Simulation summary

a-In–Ga–Zn–O with cation ratio In:Ga:Zn = 2:1:1, In atom (bonded to 6 O; 3.90 Å from the defect) at an O vacancy holding two H (charge 0; as two H on metals; the missing O was bonded to 1 In, 2 Ga and 1 Zn; nearest metals Ga at 1.7 Å, Zn at 1.8 Å, In at 2.2 Å, Ga at 3.1 Å and In at 3.7 Å) by HSE06 on r2SCAN geometries (remark: such values missed their lab check, which had only other elements; a learned potential made the glass) => ¹¹⁵In quadrupolar coupling constant C_Q -114 MHz